First-principles data

compound; symmetry; method; low-frequency dielectric constant
SrPbHf2S4O2; No. 44; DFT-r2SCAN; 34.0
ordered Mg0.6Zn0.4S0.8Te0.2; No. 1; DFT-PBEsol; 8.3